Calculations on the product complex for the gas-phase ligand-exchange reaction HfHCl₃ + SiH₄ → HfH₂Cl₂ + SiH₃Cl (multiplicity = 1) with ωB97X-D3(BJ) yield a d(Hf–Cl) for the bond broken by the reaction of 2.73 angstrom, a bond order (Mayer) of the Hf–Cl bond broken on going from reactants to products of 0.32, a d(Si–H) for the bond broken by the reaction of 2.67 angstrom, a bond order (Mayer) of the Si–H bond broken on going from reactants to products of 0.04, a Hf–H distance (bond formed in the reaction) of 1.86 angstrom and a MBO of the Hf–H bond that forms in the reaction of 0.92. Calculations on the transition state of the gas-phase reaction HfCp2Cl2 + Si(OSiH3)3 → HfCp2Cl + SiCl(OSiH3)3 (doublet path; second reactant: a molecular model of an E′ centre, which is a threefold Si with an unpaired electron; surface modeled: silica) with ωB97X-D3(BJ) yield a Hf···Cl separation in the bond undergoing cleavage of 2.43 angstrom, a Mayer bond order of the scissile hafnium–chlorine bond of 0.82, a forming Si–Cl bond length of 2.56 angstrom and a MBO of the forming Si–Cl bond of 0.39.